- thermal ALD of Rh on Rh(111) from RhCl3, then HCHO, doses: 10 Pa for 2 s then 100 Pa for 10 s, with 5 s purges: a mean-field microkinetic model on optB88-vdW//rev-vdW-DF2 (worse than guessing on published processes) (remark: this model missed its lab check; self-limited growth) net Rh growth per cycle (200 °C) 3.3 atoms/nm²